- BeHgZn2S4 [I-42m]: r2SCAN density ρ 5.015 g/cm³, average nearest-neighbour interatomic distance 2.228 Å, lattice constant a 5.438 Å, cell length c 10.49 Å, mean bond length between the Be site and its 4 nearest neighbours 2.119 Å
- ScSbSe [P4/nmm], [001] axis strained uniaxially by +1.5%: v2-sregTM near-Fermi-level density of states (DOS, window half-width ≈ 0.2 eV) 0.423 states/eV per atom
- Nb4V2CN [P-3m1]: HSE06 atomic volume 14.3 Å³ per atom
- SrNi2P2 [I4/mmm]: SevenNet-0 (machine-learned potential) ΔEf -0.81 eV/atom
- BaPd2Pt2Ag [Imm2]: PBEsol ΔEf -0.28 eV/atom
- NbMoPd [P4/nmm], +1% equibiaxial strain in (001): HSE06 calculated bandgap 0.00 eV
- ordered Mg0.75Cd0.25S0.75Se0.25 [Cm]: DD-r²SCANH calculated smallest valence-to-conduction band gap at the same k-point 4.305 eV
- RbAgHfF6 [P312]: HSE06 lowest optical phonon frequency at Γ (imaginary shown as negative) 30.50 cm^-1
- CaY2O4 [Cmcm]: r²SCAN+D3(BJ) total (electronic + ionic) dielectric constant 25.9
- InAlPSb [Pm]: PET-OMat-S (machine-learned potential) atomic volume 28.0 Å³ per atom
- WAs2 [P63/mmc]: HSE12s G_Hill 64.25 GPa, VRH Young's modulus 165.9 GPa, elastic modulus C11 175.0 GPa, elastic modulus C12 84.95 GPa, elastic modulus C13 92.60 GPa, elastic modulus C33 363.4 GPa
- PbSnSe2 [P4/mmm], -1.6% equibiaxial strain in (001): r²SCAN+SOC atomic volume 27.4 Å³ per atom
- MgAgZn [I4mm], on the lattice of MgRhZn: rSCAN near-Fermi-level density of states (DOS, window half-width ≈ 0.2 eV) 0.232 states/eV per atom, avg. Fermi velocity vF 11.49 10⁵ m/s
- CaNiCu4 [P-6m2]: r2SCAN product of resistivity and electron mean free path along the c direction 11.82 10⁻¹⁶ Ω m²
- ordered Ge0.125Si0.875 [P-4m2], +3% equibiaxial strain in (001): r2SCAN lowest optical phonon frequency at Γ (imaginary shown as negative) 115.4 cm^-1, lattice thermal conductivity (κxx + κyy + κzz)/3 at 300 K 64.37 W/(m K), in-plane (⊥ c) lattice thermal conductivity at 300 K 75.70 W/(m K), lattice thermal conductivity parallel to c (300 K) 41.72 W/(m K), mean κ_lat of the monoisotopic crystal at T = 300 K 71.48 W/(m K)
- Na2YSbTe4 [P2/m]: HLE17 directionally averaged hole effective mass (harmonic mean) 0.416 m_0
- Cs3AuO [Pm-3m]: PBEsol (remark: without LO-TO splitting) highest phonon wavenumber at q = 0 (without LO–TO splitting) 99 cm^-1
- ordered Ca2SiSe3.5S0.5 [Pm]: r2SCAN total (electronic + ionic) dielectric constant 12.7
- RbYRuH6 [F-43m]: PBEsol (remark: without LO-TO splitting) highest phonon wavenumber at q = 0 (without LO–TO splitting) 1768 cm^-1
- Sr2Mg2Pd2SnGe3 [C2]: r2SCAN atomic volume 21.9 Å³ per atom
- Sc3Cu2 [I4/mmm], at 4 GPa: HSE06 lowest optical phonon frequency at Γ (imaginary shown as negative) 124.1 cm^-1
- Sc4TiC4 [I4/m]: PBEsol elastic modulus C33 300.9 GPa, elastic modulus C44 67.96 GPa, ν_VRH 0.257, isotropic aggregate VP 7.885 km/s, S-wave velocity of the polycrystalline material 4.512 km/s, Debye temperature from elastic constants 630.0 K
- Zr4CuPdAs6 [I-42m]: r²SCAN+SOC atomic volume 18.7 Å³ per atom
- Ti2AuAgAl2 [P-6m2]: HSE06 (remark: doubtful: it includes the strain energy of another functional's geometry) ΔEf -0.32 eV/atom